Simulation summary

Compound  Space group  System  Theory  Remark  Integrated spin magnetization in the atom's Voronoi volume [electrons]
monoclinic HfO2  P21/c  Ta on Hf's site next to interstitial N, charge +1, spin 1/2, about C1 symmetry, nucleus: Hf with 6 O at 2.03 to 2.24 Å and 1 N at 2.20 Å, 2.2 Å from the atom with the most spin  DD-PBE0 on HSE06 geometries  this charge is never the stable one  0.002
3C-silicon carbide  No. 216  C on the Si site neighboring a B dopant on a Si site, 3C polytype, charge 0, spin 1/2, about Cs symmetry, nucleus: C with 1 C at 1.68 Å and 3 Si at 1.92 to 1.93 Å, 2.55 Å from the atom with the most spin  r²SCAN on HSE06 geometries  -  0.054